DFT results

CeNi₂P₂ (No. 139) by LAK (remark: doubtful: the average over energy may be far from the value at the Fermi level itself, and can even change the other way) => density of states within about 0.2 eV of the Fermi energy 0.875 states/eV per atom
MoIr₂Co (No. 40), uniaxial strain ε = +3% along [100] by TM => density of states within about 0.2 eV of the Fermi energy 0.647 states/eV per atom, spin polarisation near the Fermi level 6.16 %, maximum local spin moment 1.172 Bohr magnetons
Hf6NiAs2 (P-62m), on the lattice of Ti6NiAs2 by DFT (r2SCAN) => density of states within about 0.2 eV of the Fermi energy 0.557 states/eV per atom
MoTiSe3Te (Cm) by hybrid DFT (HSE06) => density of states within about 0.2 eV of the Fermi energy 0.270 states/eV per atom